Computed values

crystal & case & theory & remark & result \\
\hline
wurtzite aluminium nitride & Al interstitial (Al_i), q = -1, point group C1 & RPBE at r2SCAN's lattice & the structure may be metastable in r2SCAN; the structure changed as it relaxed & smallest bond length r(Al–N) at the defect centre 1.841 Å \\
cubic zinc telluride & Al–N defect pair (AlZn–NTe), 0 charge state, C_3v configuration & PBEsol at r2SCAN's lattice & further local modes may be missing & Al–N bond length at the defect (64-site supercell, single k-point) 1.888 Å \\